Simulation summary

Interstitial Y in diamond cubic Si (space group Fd-3m) (charge +2, spin 1/2, about C3v symmetry, nucleus: Si with 4 Si at 2.31 to 2.54 Å and 1 Y at 2.55 Å, 2.55 Å from the atom with the most spin) was studied in r2SCAN on HSE06 geometries, where its spin-up minus spin-down electron count in the atom's Voronoi cell equals 0.026 electrons.